Simulation summary

tetragonal Ba2 S2 Te2 Ti1 [I4/mmm, no. 139] | SevenNet-l3i5 (machine-learned potential) | elastic stiffness constant C$_{44}$: 5.09 GPa | isotropic Poisson ratio (VRH): 0.313 | v$_L$ (polycrystal): 3.101 km s⁻¹ | isotropic aggregate V$_S$: 1.617 km s⁻¹ | θ$_D$^el: 173.2 K
tetragonal Na3 Se4 Ta1 [I-42m, no. 121] | MACE-MPA-0 (machine-learned potential) | elastic stiffness constant C$_{44}$: 6.15 GPa | isotropic Poisson ratio (VRH): 0.392 | v$_L$ (polycrystal): 2.847 km s⁻¹ | isotropic aggregate V$_S$: 1.198 km s⁻¹ | θ$_D$^el: 126.1 K
hexagonal B4 Hf1 Mg1 [P6/mmm, no. 191], superlattice with 1/1 periodicity | MACE-MPA-0 (machine-learned potential) | elastic stiffness constant C$_{44}$: 70.20 GPa | isotropic Poisson ratio (VRH): 0.191 | v$_L$ (polycrystal): 6.711 km s⁻¹ | isotropic aggregate V$_S$: 4.147 km s⁻¹ | θ$_D$^el: 639.1 K
Ba2FeLi [R3m] | PET-OMat-S (machine-learned potential) (remark: not the ground state) | elastic stiffness constant C$_{44}$: 4.16 GPa | isotropic Poisson ratio (VRH): 0.314 | v$_L$ (polycrystal): 2.491 km s⁻¹ | isotropic aggregate V$_S$: 1.297 km s⁻¹ | θ$_D$^el: 127.4 K